Calculations on a (100) slab of Rh5Ir (thickness ≈ 13 Å, indexed as {111} in the underlying cubic cell, Co substituted for the outermost Rh) with DFT (LDA) yield a net moment of 0.63 μB per atom.